compound  system  method  remark  result
Nb(110) with 0.8 F/nm² on the terrace  etch step *NbF + *F → NbF2(g) (the Nb is an adatom, and takes F from the terrace), surface unit cell of 1.23 nm²  r²SCAN+rVV10  -  Nb-F separation at the saddle point (bond formed in the reaction) 2.67 angstrom; r‡(Nb-F), shorter of two cleaved bonds 2.70 angstrom; Nb-F interatomic distance at the saddle point, longer of two bonds the reaction breaks 4.14 angstrom; lower bound on the imaginary frequency of the transition state 146 1/cm
Ge(100)-(2×1), with one H on each dimer atom  etch step (*Ge)2GeF2 + HF(g) + H2O(g) → (*Ge)GeF3 + *GeH + H2O(g) (HF breaking the Ge-Ge back bond, with H2O as the proton's relay; once the site has reacted with 1 HF), 1.28 nm² cell  transition-state theory on RPBE//r²SCAN+rVV10  r2SCAN+rVV10 missed its lab check on barriers; a lower path may exist  decadic logarithm of the barrier-crossing rate constant in s⁻¹ from the adsorbed state at 25 °C -15.8
surface reaction SiCl<sub>2</sub>I<sub>2</sub>* → SiClI<sub>2</sub>* + Cl* on the Si-terminated PtSi(011) surface (axes b < a < c)  -  harmonic transition-state theory on optB88-vdW//rev-vdW-DF2  the same calculation in rev-vdW-DF2 missed its lab check on barriers; further bonds break past the saddle  log10 of the reaction probability per gas-surface collision at 300 °C -1.2
bare (0001)-oriented ruthenium surface  intact adsorbed SiCl2, coverage 0.99 × 10¹⁴ cm⁻²  r²SCAN on r²SCAN+rVV10 geometries  at best metastable, as a reacted form is lower  work function after adsorption 5.23 eV